1. gallium(III) arsenide, B dopant on a Ga site adjacent to a missing Ga atom, charge -1, spin 1, about Cs symmetry, nucleus: As with 4 Ga at 2.45 to 2.48 Å, 7.9 Å from the atom with the most spin, mean of 2 alike: r²SCAN on HSE06 geometries (remark: the isotropic part lacks core polarization; in a test radical the isotropic part was over 25% off the all-electron value) isotropic ⁷⁵As hyperfine coupling a 11.2 MHz, axial ⁷⁵As hyperfine coupling b (A∥ = a + 2b) 8.35 MHz